Simulation summary

BiAlS3 (P3m1, no. 156), two-dimensional structure, 1L; DFT-LDA; calculated band gap 1.32 eV
L12 CuNi3; WC; maximum site-projected spin moment 0.521 μ_B